Compound  Symmetry  Case  Method  Remark  Ag 3d BE shift referenced to the silver-on-cadmium defect with charge -1 [eV]
zinc-blende cadmium telluride  F-43m, no. 216  phosphorus-silver pair (P(Te)–Ag(Cd)), charge +2, atom: Ag with 1 P at 2.33 Å and 1 Te at 2.59 Å, part of the defect  PBEsol ΔSCF on r²SCAN geometries  such values missed their lab check, which had only other elements  1.26